compound; system; method; remark; result
TiSi₂ grown by thermal ALD on Si-terminated C49 TiSi₂(021) (lattice axes ordered a < c < b) with the pulse sequence TiF₄ → Si₂Cl₆ → H₂; doses: 10 Pa for 2 s then 100 Pa for 10 s then 100 Pa for 10 s, with 5 s purges; a mean-field microkinetic model on rev-vdW-DF2 (worse than guessing on published processes); "this model missed its lab check; some by-products' volatility is assumed; no growth of TiSi2; that may be false, as this functional puts deposition too far uphill"; "net Si growth per cycle (100 °C) 0.00 atoms/nm²; net Ti growth per cycle (100 °C) 0.00 atoms/nm²; net Si growth per cycle (300 °C) 0.00 atoms/nm²; net Ti growth per cycle (300 °C) 0.00 atoms/nm²; net Si growth per cycle (400 °C) -0.081 atoms/nm²; net Ti growth per cycle (400 °C) -0.040 atoms/nm²"
thermal ALD of Ti5Si3 on Si/Ti-terminated Ti5Si3(0001) from Ti(CH3)2Cp2, then SiH4, then H2; doses: 10 Pa for 2 s then 100 Pa for 10 s then 100 Pa for 10 s, with 5 s purges; a mean-field microkinetic model on optB88-vdW//rev-vdW-DF2 (worse than guessing on published processes); "this model missed its lab check; the model has no sink for the precursor's carbon, so any that stays limits growth; saturation is unsure, as dense layers rebuild the surface; no growth of Ti5Si3, with solid TiC favoured; that may be false, as this functional puts deposition too far uphill"; "net Si growth per cycle (100 °C) 0.00 atoms/nm²; net Ti growth per cycle (100 °C) 0.00 atoms/nm²"
thermal ALD of IrSi on Si-terminated IrSi(011) (axes b < a < c) from Ir(C2H4)2Cp, then SiCl4, then H2; doses: 10 Pa for 2 s then 100 Pa for 10 s then 100 Pa for 10 s, with 5 s purges; a mean-field microkinetic model on rev-vdW-DF2 (worse than guessing on published processes); "this model missed its lab check; growth from the precursor alone may be false; the model has no sink for the precursor's carbon, so any that stays limits growth; no growth of IrSi; that may be false, as this functional puts deposition too far uphill"; net Si growth per cycle (200 °C) 0.00 atoms/nm²